Nb₄WC₂N₃ (P-6m2), neutral vacant tungsten site, 40 atoms per supercell / GGA-PBEsol / density of states within about 0.4 eV of the Fermi level 0.449 states/eV per atom
TiRh6Al5 (Cmmm) / DFT-LDA / density of states within about 0.4 eV of the Fermi level 0.492 states/eV per atom
niobium monosulfide (NbS) (P3m1) / HSEsol / density of states within about 0.4 eV of the Fermi level 0.466 states/eV per atom
PtAuBi₆ (C2/m) / v2-sregTM / density of states within about 0.4 eV of the Fermi level 0.489 states/eV per atom